compound & symmetry & system & lab value & method & result \\
\hline
Ge3C & R3m & at 4 GPa & - & PET-MAD-S 1.6 (machine-learned potential) & volume 16 Å³ per atom \\
Ti3Mo3Si5 & Cm & - & - & PBE & density 5.651 g/cm³; mean distance to the nearest neighbour 2.458 Å; lattice constant a 5.054 Å; lattice constant b 9.098 Å; lattice constant c 7.424 Å; β of the conventional cell 100.1 ° \\
lithium bismuthate (LiBiO3) & R-3 & - & LiBiO3 (Pccn): optical gap = 1.63 eV (diffuse reflectance) & r2SCAN & calculated band gap 1.5 eV \\
beta-germanium(IV) nitride & - & (0001)-plane biaxial strain: +3% & - & PW91 & calculated band gap 1.3 eV \\
Ru16V6AsP6 & Fm-3m & - & - & PBE & net magnetic moment 0.0 μB per atom \\
ScInO3 & R-3 & +1% biaxial strain in the (0001) plane, other dimensions held & - & r2SCAN & calculated smallest direct gap 3.569 eV \\
seifertite (SiO2) & Pbcn & - & SiO2 (quartz, P3121): Debye temperature = 570 K (298 K, from elastic constants, from room-temperature elastic constants) & PBEsol & elastic Debye temperature 1195 K \\
NiCoFe2 & P4/mmm & (001)-plane biaxial strain: -0.5% & - & PBEsol & density of states within about 0.2 eV of the Fermi level 1.193 states/eV per atom; mean Fermi velocity 2.769 10⁵ m/s; spin polarisation near the Fermi level 8.17 %; largest spin moment on one atom 2.240 μB \\